DFT-PBEsol gives ordered CuGa<sub>0.5</sub>Al<sub>0.5</sub> (C2/m) (remark: without LO-TO splitting) a highest phonon wavenumber at q = 0 (without LO–TO splitting) of 300 cm-1. DFT-PBEsol gives LuNaO<sub>2</sub> (P6<sub>3</sub>/mmc) (external pressure of 4 GPa) (remark: without LO-TO splitting) a highest phonon wavenumber at q = 0 (without LO–TO splitting) of 523 cm-1. DFT (r2SCAN) gives Zn<sub>3</sub>Be<sub>2</sub>S<sub>4</sub>Se (I-4m2) (+3.6% [100]/[001] shear strain) (remark: without LO-TO splitting) a highest phonon wavenumber at q = 0 (without LO–TO splitting) of 595 cm-1. DFT-PBEsol gives In<sub>5</sub>N<sub>4</sub>As (I-4m2) (remark: without LO-TO splitting) a highest phonon wavenumber at q = 0 (without LO–TO splitting) of 516 cm-1. hybrid DFT (HSE06) gives Ga<sub>2</sub>AuTi (P4/mmm) (at the lattice parameters of TiAuAl<sub>2</sub>) (remark: without LO-TO splitting) a highest phonon wavenumber at q = 0 (without LO–TO splitting) of 260 cm-1. DFT (r2SCAN) predicts that Sn<sub>2</sub>Pd (I4/mcm) (remark: without LO-TO splitting) has a highest phonon wavenumber at q = 0 (without LO–TO splitting) of 171 cm-1. HSE06+D3(BJ) predicts that ordered WSe<sub>1.5</sub>Te<sub>0.5</sub> (P-6m2) (remark: without LO-TO splitting) has a highest phonon wavenumber at q = 0 (without LO–TO splitting) of 324 cm-1. HSE06+D3(BJ) gives ScSb<sub>2</sub>Se<sub>2</sub>S<sub>2</sub>Br (C2/m) (under uniaxial strain of +1% in the [010] direction) (remark: without LO-TO splitting) a highest phonon wavenumber at q = 0 (without LO–TO splitting) of 305 cm-1. DFT (r2SCAN) gives Hf2ZrRh (P4/mmm) (remark: without LO-TO splitting) a highest phonon wavenumber at q = 0 (without LO–TO splitting) of 185 cm-1. DFT (r2SCAN) predicts that In<sub>6</sub>Ni<sub>2</sub>CuPd<sub>3</sub> (R-3) (at the lattice parameters of Pd<sub>3</sub>CuAu<sub>2</sub>In<sub>6</sub>) (remark: without LO-TO splitting) has a highest phonon wavenumber at q = 0 (without LO–TO splitting) of 176 cm-1. DFT-PBEsol predicts that YCuSnSe2S (Cc) (remark: without LO-TO splitting) has a highest phonon wavenumber at q = 0 (without LO–TO splitting) of 269 cm-1. PET-OMat-S (machine-learned potential) predicts that MgDyAlPb2 (P3m1) (remark: without LO-TO splitting) has a highest phonon wavenumber at q = 0 (without LO–TO splitting) of 214 cm-1.